Calculated properties

| compound | system | method | remark | Hf 4f7/2 core-level binding energy (CLBE, from the surface's pre-adsorption vacuum level, aligned to one measured peak) [eV] |
|---|---|---|---|---|
| aminated monoclinic HfO2(001), with 3.8 bridging NH2 and 3.8 bridging OH per nm² | surface Hf atom (bonded to 6 O; 1.7 Å below the adsorbate-free surface's top heavy atom) beside intact adsorbed hexafluoroacetylacetone (enol), coverage 0.95 per nm² | HSE06 ΔSCF on r2SCAN+rVV10 geometries | its lab check passed, but had no case like this; the surface is metastable, as it has a lower form; its calibration, in a metal, may not carry over; at best metastable, as a reacted form is lower; a bond of the surface opens; less sure for a transition metal in a compound | 20.84 |